Crystal & Case & Method & Remark & Result \\
\hline
dissociation of BH$_2$N(C(CH$_3$)(NCH$_3$))(CH$_3$)* into Me-amd* and BH$_2$* on Ru(0001) & Me-amd: N,N'-dimethylacetamidinate & harmonic transition-state theory on rev-vdW-DF2 & this method missed its lab check on barriers; a lower, chelated state may have been missed & log10 of the forward rate constant in s⁻¹ (200 °C) 4.2; log10 of the forward rate constant in s⁻¹ (300 °C) 6.0; log10 of the forward rate constant in s⁻¹ (400 °C) 7.2 \\
the reaction Mo(CH2CHCHCH2)3* → Mo(CH2CHCHCH2)2* + CH2CHCHCH2* on Mo(110) precovered with 11.4 O per nm² & 1.75 nm² cell & harmonic transition-state theory on optB88-vdW//rev-vdW-DF2 & the same calculation in rev-vdW-DF2 missed its lab check on clean surfaces' barriers; the layer has a lower arrangement that the search missed; the barrier may be far too high, as the path may not begin at the reactant's lowest pose; the layer rearranges into a higher form than its reference, and a lower one may exist; only an estimate, as no saddle converged; may be too fast, as any rise to the separated fragments isn't counted & log10 of the forward rate constant in s⁻¹ (200 °C) -7.7; log10 of the forward rate constant in s⁻¹ (300 °C) -4.0; log10 of the forward rate constant in s⁻¹ (400 °C) -1.4 \\
dissociation of adsorbed Al(CH$_3$)$_2$Cl into Al(CH$_3$)$_2$* and Cl* on the Al/Ni-terminated (110) surface of NiAl at an EtCp precoverage of 3.0 nm⁻² & in-plane cell area 1.64 nm² & harmonic transition-state theory on rev-vdW-DF2 & this method missed its lab check on clean surfaces' barriers; it may split as it lands; getting through the layer probably has a higher barrier; may be too fast, as any rise to the separated fragments isn't counted & log10 of the forward rate constant in s⁻¹ (200 °C) -0.9; log10 of the forward rate constant in s⁻¹ (300 °C) 1.2; log10 of the forward rate constant in s⁻¹ (400 °C) 2.8 \\
reaction ZrBr$_2$* → ZrBr* + Br* on Al-terminated D023-ZrAl$_3$(110) & - & harmonic transition-state theory on rev-vdW-DF2 & this method missed its lab check on barriers; the saddle has no imaginary mode on a rigid slab & log10 of the forward rate constant in s⁻¹ (200 °C) 5.7; log10 of the forward rate constant in s⁻¹ (300 °C) 6.9; log10 of the forward rate constant in s⁻¹ (400 °C) 7.7; log10 of the backward rate constant in s⁻¹ (300 °C, per site at unit coverages) 7.9 \\
elementary reaction Si$_3$H$_8$* → SiH$_3$SiHSiH$_3$* + H* on the Si-terminated (111) surface of C54-phase TiSi$_2$ at a preadsorbed F coverage of 15.4 nm⁻² & in-plane cell area 1.36 nm² & harmonic transition-state theory on RPBE//rev-vdW-DF2 & the surface itself rearranges; the layer rearranges into a lower form than its reference; an adsorbed state may be short-lived; it may split as it lands; the layer has a lower arrangement that the search missed; counts from the reactant's rearranged layer; the top may be too high, as its layer is in a higher form than the reactant's; may include a further rebuilding of the surface; the reactant is unbound in this method, so this means little & log10 of the forward rate constant in s⁻¹ (200 °C) -18.6; log10 of the forward rate constant in s⁻¹ (300 °C) -13.3; log10 of the forward rate constant in s⁻¹ (400 °C) -9.5 \\
reaction Rh(EtCp)(cod)* + O* → Rh(cyclo[CH2CH2CHCHCH2CHCHCH])(EtCp)* + OH* on Rh(111) precovered with 7.6 O per nm² & 1.57 nm² cell, cod: 1,5-cyclooctadiene & harmonic transition-state theory on optB88-vdW//rev-vdW-DF2 & the same calculation in rev-vdW-DF2 missed its lab check on clean surfaces' barriers; includes a transfer of charge that depends on the cell, and is probably overstated; the layer has a lower arrangement that the search missed; the layer rearranges into a higher form than its reference, and a lower one may exist; the search may have missed a lower arrangement of the layer; may be too fast, as any rise to the separated fragments isn't counted & log10 of the forward rate constant in s⁻¹ (200 °C, per site at unit coverages) 5.0; log10 of the forward rate constant in s⁻¹ (300 °C, per site at unit coverages) 6.4; log10 of the forward rate constant in s⁻¹ (400 °C, per site at unit coverages) 7.4 \\
reaction Ni(Cp)* → Ni* + (Cp)* on Ni/Si-terminated NiSi(111) precovered with 10.4 O per nm² & in-plane cell area 1.16 nm² & harmonic transition-state theory on r²SCAN+rVV10//rev-vdW-DF2 & the same calculation in rev-vdW-DF2 missed its lab check on clean surfaces' barriers; the surface itself rearranges; the layer rearranges into a lower form than its reference; an adsorbed state may be short-lived; the layer has a lower arrangement that the search missed; the saddle has no imaginary mode on a rigid slab; counts from the reactant's rearranged layer; the top may be too high, as its layer is in a higher form than the reactant's; the search may have missed a lower arrangement of the layer; may include a further rebuilding of the surface & log10 of the forward rate constant in s⁻¹ (200 °C) 6.5; log10 of the forward rate constant in s⁻¹ (300 °C) 7.6; log10 of the forward rate constant in s⁻¹ (400 °C) 8.3 \\
SiI$_3$CH$_2$CHCH$_2$(ads) → CH$_2$CHCH$_2$(ads) + SiI$_3$(ads) on mixed-terminated (Co/Si) CoSi$_2$(110) & - & harmonic transition-state theory on optB88-vdW//rev-vdW-DF2 & the same calculation in rev-vdW-DF2 missed its lab check on barriers & log10 of the forward rate constant in s⁻¹ (200 °C) 1.4; log10 of the forward rate constant in s⁻¹ (300 °C) 3.6; log10 of the forward rate constant in s⁻¹ (400 °C) 5.2; log10 of the backward rate constant in s⁻¹ (300 °C, per site at unit coverages) -3.4; log10 of the reaction probability per collision from the gas (300 °C) -1.3 \\
splitting of adsorbed SiF$_3$I into adsorbed SiF$_3$ and one iodine adatom on the silicon-terminated (210) face of HfSi (axis lengths b < c < a) & - & harmonic transition-state theory on optB88-vdW//rev-vdW-DF2 & the same calculation in rev-vdW-DF2 missed its lab check on barriers & log10 of the forward rate constant in s⁻¹ (200 °C) 10.6; log10 of the forward rate constant in s⁻¹ (300 °C) 10.8; log10 of the forward rate constant in s⁻¹ (400 °C) 11.0; log10 of the backward rate constant in s⁻¹ (300 °C, per site at unit coverages) -1.9; log10 of the reaction probability per collision from the gas (300 °C) 0.0 \\
the reaction H2O* + Cl* → HCl* + OH* on Al/Cu-terminated θ-CuAl2(101) & - & harmonic transition-state theory on rev-vdW-DF2 & this method missed its lab check on barriers & log10 of the forward rate constant in s⁻¹ (200 °C, per site at unit coverages) 7.1; log10 of the forward rate constant in s⁻¹ (300 °C, per site at unit coverages) 8.1; log10 of the forward rate constant in s⁻¹ (400 °C, per site at unit coverages) 8.8; log10 of the backward rate constant in s⁻¹ (300 °C, per site at unit coverages) 12.1 \\
reaction Ru(acac)2(CO)2* → Ru(acac)2(CO)* + CO* on Al-terminated RuAl(100) precovered with 2.5 CH3 per nm² & 1.61 nm² cell, acac: acetylacetonate & harmonic transition-state theory on RPBE//rev-vdW-DF2 & may be too fast, as any rise to the separated fragments isn't counted & log10 of the forward rate constant in s⁻¹ (200 °C) 1.6; log10 of the forward rate constant in s⁻¹ (300 °C) 3.6; log10 of the forward rate constant in s⁻¹ (400 °C) 4.9 \\
the reaction Al(CH3)3* → Al(CH3)2* + CH3* on Al-terminated Al3Ti(110) precovered with 3.6 CH3CH(CH3)O per nm² & 1.4 nm² cell & harmonic transition-state theory on optB88-vdW//rev-vdW-DF2 & the same calculation in rev-vdW-DF2 missed its lab check on clean surfaces' barriers; an adsorbed state may be short-lived; the saddle has no imaginary mode on a rigid slab; the layer rearranges into a higher form than its reference, and a lower one may exist & log10 of the forward rate constant in s⁻¹ (200 °C) 2.6; log10 of the forward rate constant in s⁻¹ (300 °C) 3.8; log10 of the forward rate constant in s⁻¹ (400 °C) 4.6 \\
elementary step Hf(NH2)F3* → Hf(NH)F3* + H* at the Hf/N-terminated (100) surface of HfN & - & harmonic transition-state theory on rev-vdW-DF2 & this method missed its lab check on barriers; the barrier may be too low, as DFT didn't follow the whole path & log10 of the forward rate constant in s⁻¹ (200 °C) 3.9; log10 of the forward rate constant in s⁻¹ (300 °C) 5.6; log10 of the forward rate constant in s⁻¹ (400 °C) 6.8; log10 of the backward rate constant in s⁻¹ (300 °C, per site at unit coverages) 1.3 \\
reaction AlH2(dmap)* → AlH(dmap)* + H* on Al/Cu-terminated η2-CuAl(001) (axes b < c < a) & dmap: 1-dimethylamino-2-propoxide & harmonic transition-state theory on RPBE//rev-vdW-DF2 & - & log10 of the forward rate constant in s⁻¹ (200 °C) 6.1; log10 of the forward rate constant in s⁻¹ (300 °C) 7.4; log10 of the forward rate constant in s⁻¹ (400 °C) 8.4; log10 of the backward rate constant in s⁻¹ (300 °C, per site at unit coverages) 8.8; log10 of the reaction probability per collision from the gas (300 °C) -0.2 \\
reaction Ni(dmap)2* → Ni(CH3N(CH3)CH2C(CH3)O)(dmap)* + H* on Al-terminated Ni2Al3(10-11) & dmap: 1-dimethylamino-2-propoxide & harmonic transition-state theory on RPBE//rev-vdW-DF2 & - & log10 of the forward rate constant in s⁻¹ (200 °C) -0.2; log10 of the forward rate constant in s⁻¹ (300 °C) 2.3; log10 of the forward rate constant in s⁻¹ (400 °C) 4.0; log10 of the reaction probability per collision from the gas (300 °C) 0.0 \\
the reaction Ir(MeCp)(cod)* → Ir(cyclo[C(CH2)CHCHCHCH])(cod)* + H* on Ir(100) & cod: 1,5-cyclooctadiene & harmonic transition-state theory on rev-vdW-DF2 & this method missed its lab check on barriers & log10 of the forward rate constant in s⁻¹ (200 °C) 7.9; log10 of the forward rate constant in s⁻¹ (300 °C) 8.8; log10 of the forward rate constant in s⁻¹ (400 °C) 9.4; log10 of the reaction probability per collision from the gas (300 °C) 0.0 \\
reaction Cu(Cp)* + O* → Cu(cyclo[CCHCHCHCH])* + OH* on Cu(111) & - & harmonic transition-state theory on r²SCAN+rVV10//rev-vdW-DF2 & the same calculation in rev-vdW-DF2 missed its lab check on barriers & log10 of the forward rate constant in s⁻¹ (200 °C, per site at unit coverages) 2.9; log10 of the forward rate constant in s⁻¹ (300 °C, per site at unit coverages) 4.6; log10 of the forward rate constant in s⁻¹ (400 °C, per site at unit coverages) 5.7 \\
reaction Si3H8* → SiH3SiH2* + SiH3* on Si-terminated IrSi(011) (axes b < a < c) precovered with 8.9 Cl per nm² & in-plane cell area 1.57 nm² & harmonic transition-state theory on rev-vdW-DF2 & this method missed its lab check on clean surfaces' barriers; only an estimate, as no saddle converged & log10 of the forward rate constant in s⁻¹ (200 °C) -14.8; log10 of the forward rate constant in s⁻¹ (300 °C) -9.8; log10 of the forward rate constant in s⁻¹ (400 °C) -6.3; log10 of the backward rate constant in s⁻¹ (300 °C, per site at unit coverages) -25.3; log10 of the reaction probability per collision from the gas (300 °C, if the layer doesn't block it) -22.8 \\
reaction Al(CH$_3$)$_2$Cl* → Al(CH$_3$)Cl* + CH$_3$* on Al/Sc-terminated Al$_3$Sc(111) precovered with 2.5 acac per nm² & 2.03 nm² cell, acac: acetylacetonate & harmonic transition-state theory on optB88-vdW//rev-vdW-DF2 & the same calculation in rev-vdW-DF2 missed its lab check on clean surfaces' barriers; the barrier may be too high, as the path starts above the reactants' lowest state; may be too fast, as any rise to the separated fragments isn't counted & log10 of the forward rate constant in s⁻¹ (200 °C) 0.1; log10 of the forward rate constant in s⁻¹ (300 °C) 2.3; log10 of the forward rate constant in s⁻¹ (400 °C) 3.8; log10 of the reaction probability per collision from the gas (300 °C, if the layer doesn't block it) -3.2 \\
ligand-elimination step Pt(CH$_2$CHCH$_2$)* + H* → Pt* + CH$_3$CHCH$_2$* on Pt(111) & - & harmonic transition-state theory on r²SCAN+rVV10//rev-vdW-DF2 & the same calculation in rev-vdW-DF2 missed its lab check on barriers; the saddle is only one stage's, and another may be higher; DFT didn't follow the whole path & log10 of the forward rate constant in s⁻¹ (200 °C, per site at unit coverages) 1.7; log10 of the forward rate constant in s⁻¹ (300 °C, per site at unit coverages) 3.6; log10 of the forward rate constant in s⁻¹ (400 °C, per site at unit coverages) 4.9; log10 of the backward rate constant in s⁻¹ (300 °C, per site at unit coverages) 9.4 \\
reaction Ti(CH3)2Cp2* → Ti(cyclo[CCHCHCHCH])(CH3)2(Cp)* + H* on Si/Ti-terminated Ti5Si3(0001) & - & harmonic transition-state theory on optB88-vdW//rev-vdW-DF2 & the same calculation in rev-vdW-DF2 missed its lab check on barriers; the program warned about an electronic state; the barrier may be too low, as DFT didn't follow the whole path & log10 of the forward rate constant in s⁻¹ (200 °C) 8.6; log10 of the forward rate constant in s⁻¹ (300 °C) 9.3; log10 of the forward rate constant in s⁻¹ (400 °C) 9.8; log10 of the reaction probability per collision from the gas (300 °C) 0.0 \\
cyclo[CH(SiI$_3$)CHCHCHCH](ads) → C5H5(ads) + SiI$_3$(ads) over Si-terminated Mo$_5$Si$_3$ (110) & - & harmonic transition-state theory on rev-vdW-DF2 & this method missed its lab check on barriers; the barrier may be far too high, as the path may not begin at the reactant's lowest pose; DFT didn't follow the whole path & log10 of the forward rate constant in s⁻¹ (200 °C) 5.1; log10 of the forward rate constant in s⁻¹ (300 °C) 6.8; log10 of the forward rate constant in s⁻¹ (400 °C) 8.0; log10 of the backward rate constant in s⁻¹ (300 °C, per site at unit coverages) -0.7; log10 of the reaction probability per collision from the gas (300 °C) 0.0 \\
reaction MoH2(cyclo[CCHCHCHCH])(Cp)* → MoH2(Cp)* + cyclo[CCHCHCHCH]* on Mo/Si-terminated tetragonal MoSi2(110) & - & harmonic transition-state theory on optB88-vdW//rev-vdW-DF2 & the same calculation in rev-vdW-DF2 missed its lab check on barriers; an adsorbate's ring lies on the surface, and has nearly left its metal & log10 of the forward rate constant in s⁻¹ (200 °C) -3.0; log10 of the forward rate constant in s⁻¹ (300 °C) -0.1; log10 of the forward rate constant in s⁻¹ (400 °C) 2.0 \\
surface reaction CoCl$_2$(ads) → CoCl(ads) + Cl(ads) on Al/Co-terminated CoAl(110) initially covered with CH$_3$CH(CH$_2$)CH$_3$ at 3.3 per nm² & in-plane cell area 0.91 nm² & harmonic transition-state theory on rev-vdW-DF2 & this method missed its lab check on clean surfaces' barriers; the saddle has no imaginary mode on a rigid slab; the barrier may be too low, as DFT didn't follow the whole path & log10 of the forward rate constant in s⁻¹ (200 °C) 10.1; log10 of the forward rate constant in s⁻¹ (300 °C) 10.5; log10 of the forward rate constant in s⁻¹ (400 °C) 10.8; log10 of the backward rate constant in s⁻¹ (300 °C, per site at unit coverages) 1.3; log10 of the reaction probability per collision from the gas (300 °C, if the layer doesn't block it) 0.0 \\
SiH$_4$* dissociation to SiH$_3$* + H* over Si-precovered, Si-terminated tetragonal WSi$_2$(112) (7.2 adatoms/nm²) & in-plane cell area 1.24 nm² & harmonic transition-state theory on rev-vdW-DF2 & this method missed its lab check on clean surfaces' barriers & log10 of the forward rate constant in s⁻¹ (200 °C) 3.8; log10 of the forward rate constant in s⁻¹ (300 °C) 5.0; log10 of the forward rate constant in s⁻¹ (400 °C) 5.9; log10 of the reaction probability per collision from the gas (300 °C) -6.6 \\
reaction SiH4* → SiH3* + H* on Si-terminated PtSi(011) (axes b < a < c) precovered with 3.8 CH2CHCH2 per nm² & in-plane cell area 1.58 nm² & harmonic transition-state theory on r²SCAN+rVV10//rev-vdW-DF2 & the same calculation in rev-vdW-DF2 missed its lab check on clean surfaces' barriers; the barrier may be too low, as DFT didn't follow the whole path & log10 of the forward rate constant in s⁻¹ (200 °C) 4.7; log10 of the forward rate constant in s⁻¹ (300 °C) 5.7; log10 of the forward rate constant in s⁻¹ (400 °C) 6.3; log10 of the backward rate constant in s⁻¹ (300 °C, per site at unit coverages) 2.8; log10 of the reaction probability per collision from the gas (300 °C, if the layer doesn't block it) -6.1 \\
the reaction Co(CO)3(NO)* → Co(CO)3* + NO* on Co/Si-terminated CoSi(100) precovered with 3.4 CO per nm² & 1.17 nm² cell & harmonic transition-state theory on rev-vdW-DF2 & this method missed its lab check on clean surfaces' barriers; an adsorbed state may be short-lived; it may split as it lands; the barrier may be too high, as the path starts above the reactants' lowest state; may be too fast, as any rise to the separated fragments isn't counted & log10 of the forward rate constant in s⁻¹ (200 °C) 7.5; log10 of the forward rate constant in s⁻¹ (300 °C) 8.5; log10 of the forward rate constant in s⁻¹ (400 °C) 9.1 \\
reaction SiH$_2$Cl$_2$* → SiH$_2$Cl* + Cl* on Ru/Si-terminated CsCl-type RuSi(110) with 3.1 PF$_3$ per nm² preadsorbed & in-plane cell area 0.97 nm² & harmonic transition-state theory on rev-vdW-DF2 & this method missed its lab check on clean surfaces' barriers; it may split as it lands; the barrier may be too high, as the path starts above the reactants' lowest state & log10 of the forward rate constant in s⁻¹ (200 °C) 4.1; log10 of the forward rate constant in s⁻¹ (300 °C) 5.6; log10 of the forward rate constant in s⁻¹ (400 °C) 6.6 \\